Q: What does DFT-r2SCAN give for thortveitite-type cadmium pyrovanadate ((001) plane strained biaxially by -2.4%)?
A: The electron effective mass is 1.66 m₀.

Q: What does DFT-r2SCAN give for rock salt rubidium iodide (Fm-3m, No. 225)?
A: The calculated density is 3.475 g/cm3, the mean nearest-neighbour (NN) spacing is 3.702 Å, the lattice parameter a is 7.404 Å and the average distance from the I site to its 6 nearest neighbors is 3.702 Å.
Experimentally, RbI (Fm-3m) has a density of 3.55 g/cm³ (NaCl type) and a = 7.342 Å (NaCl structure, 300 K).

Q: What does DFT-PBE give for YTlOSe (Pmm2) (+1.6% biaxial strain in the (010) plane, other dimensions held)?
A: The mean nearest-neighbour (NN) spacing is 2.528 Å.

Task: estimate the DFT-r2SCAN result for orthorhombic lithium cuprate (Li2CuO2) (Immm, No. 71).
Answer: calculated band-gap energy 0.80 eV

Q: What does DFT-PBEsol give for tetragonal NaMnP (P4/nmm, No. 129)?
A: The lattice parameter a is 3.707 Å, the cell length c is 7.025 Å, the calculated density is 3.746 g/cm3, the mean nearest-neighbour (NN) spacing is 2.471 Å, the minimum first-shell coordination distance d_min of Na is 2.877 Å and the longest Na bond length in the first coordination shell is 3.322 Å.
When NaMnP (Cu2Sb type, P4/nmm) is measured, the density is 3.13 g/cm³ (measured density).

Q: What does MACE-MPA-0 (machine-learned potential) give for trigonal Ti2Si3C5 (P3m1, No. 156)?
A: The second-order elastic constant C44 is 65.50 GPa, the Poisson's ratio (Hill) is 0.300, the longitudinal sound speed in the polycrystalline material is 8.886 km s⁻¹, the transverse wave speed cT in a polycrystalline solid is 4.750 km s⁻¹ and the Debye temperature ΘD from the average sound velocity is 697.8 K.

Q: What does PW91 give for monoclinic Hf6CoNi3Si6 (Cm, No. 8) ((001) plane strained biaxially by -0.75%)?
A: The density of states within about 0.4 eV of the Fermi energy is 0.534 states/eV per atom.

Q: What does DFT-PBEsol give for hexagonal Sc2MoN2O2 (P-6m2, No. 187)?
A: The density of states within about 0.2 eV of the Fermi energy is 0.387 states/eV per atom.